{"compound": "rhombohedral Ag2GaAl4", "space_group": "R-3m, No. 166", "method": "PBEsol", "remark": "without LO-TO splitting", "top zone-centre optical mode [1/cm]": 327}
{"compound": "orthorhombic In2AlN2As", "space_group": "Imm2, No. 44", "system": "F_i^{0} defect, 30-atom cell", "method": "PBEsol", "electronic density of states near the Fermi level (within about 0.4 eV) [states/eV per atom]": 0.087}
{"compound": "monoclinic MgIrO4", "space_group": "P21/c, No. 14", "method": "MACE-MPA-0 (machine-learned potential)", "V/N [Å^3/atom]": 11.2}
{"compound": "EuHg3", "space_group": "P63/mmc", "method": "PBEsol", "remark": "not the ground state", "formation enthalpy [eV atom⁻¹]": -0.50}
{"compound": "orthorhombic K2RbAuBr2", "space_group": "Imm2, No. 44", "method": "HSE06", "calculated E_gap [eV]": 3.80}
{"compound": "tetragonal Ta2Pt", "space_group": "I4/mcm, No. 140", "system": "Nb_Ta defect, 1 in 16", "method": "v2-sregTM", "electronic density of states near the Fermi level (within about 0.4 eV) [states/eV per atom]": 0.753}
{"compound": "hexagonal ordered AlP0.5As0.5", "space_group": "P-6m2, No. 187", "method": "PET-OMAD-S (machine-learned potential)", "shear modulus (VRH average) [GPa]": 28.38, "VRH Young's modulus [GPa]": 77.04, "C11 [GPa]": 132.6, "C12 [GPa]": 67.94, "C13 [GPa]": 66.23, "C33 [GPa]": 143.8}
{"compound": "AlB2-type YB2", "method": "r2SCAN", "unit-cell edge length a [Å]": 3.300, "cell length c [Å]": 3.865, "experiment": "a = 3.29, c = 3.835 Å (AlB2 type)"}
{"compound": "rhombohedral HfNb2WC3", "space_group": "R3m, No. 160", "system": "Zr_Nb defect (3-fold site), 1 in 14", "method": "rev-vdW-DF2", "electronic density of states near the Fermi level (within about 0.4 eV) [states/eV per atom]": 0.380}
{"compound": "Ba8Pd3P", "space_group": "R-3m", "system": "Se substituting for P, 1 in 4", "method": "HSE06", "electronic density of states near the Fermi level (within about 0.4 eV) [states/eV per atom]": 0.645}
{"compound": "rhombohedral ordered K2.5Li0.5Sb", "space_group": "R-3m, No. 166", "system": "Mg_Li defect, 1 in 4", "method": "HSE06", "remark": "doubtful", "total magnetization of the cell [μB]": 1}
{"compound": "orthorhombic MgPd3O6", "space_group": "Cmmm, No. 65", "system": "Au_Pd defect (6-fold site), 1 in 12", "method": "optB88-vdW", "remark": "doubtful: the moment doesn't fit the electron count, so bands are partly filled on this k-mesh", "total magnetization of the cell [μB]": 0.870, "highest spin magnetic moment among all atomic sites [μB]": 0.226}
{"compound": "orthorhombic Nb2Sn3Pb", "space_group": "Fdd2, No. 43", "method": "PBEsol", "V/N [Å^3/atom]": 22.3}
{"compound": "monoclinic Y5ZrSb6", "space_group": "C2/m, No. 12", "system": "Y_i^{0} defect, 36-atom cell", "method": "AM05", "electronic density of states near the Fermi level (within about 0.4 eV) [states/eV per atom]": 0.426}
{"compound": "Cd5ZnS4Te2", "space_group": "P3m1", "system": "P substituting for Te (site 2 of 2), 1 in 8", "method": "r2SCAN", "unit-cell edge length a [Å]": 4.220, "cell length c [Å]": 21.00, "average distance from the dopant site to its 4 nearest neighbors [Å]": 2.488, "relative change in volume per atom [%]": -1.655}
{"compound": "CoPd2Sb8", "space_group": "P-1", "method": "r2SCAN", "formation enthalpy [eV atom⁻¹]": -0.08}